Computed values

- Rb₆AmO₆ (space group R3̄, rhombohedral): DFT (r2SCAN) ΔH_f -1.7 eV atom⁻¹
- Rb₂LiU₂S₆ (space group C2/m, monoclinic): r²SCAN+rVV10 ΔH_f -1.7 eV atom⁻¹
- Ba₃NpPu₂O₉ (space group P3̄m1, trigonal): r²SCAN+U ΔH_f -3.4 eV atom⁻¹
- Na₂OsO₅(O₂) (space group P2₁, monoclinic): DFT (r2SCAN) ΔH_f -1.1 eV atom⁻¹
- AcH2I (space group P-3m1): r²SCAN+rVV10 ΔH_f -1.1 eV atom⁻¹
- ScCu3Zn2 (space group P63/mmc): DFT (r2SCAN) ΔH_f -0.2 eV atom⁻¹
- LaPd₃Si (space group P4mm, tetragonal): DFT (r2SCAN) ΔH_f -0.9 eV atom⁻¹
- K2UTiN4 (space group P2/m): DFT (r2SCAN) ΔH_f -1.1 eV atom⁻¹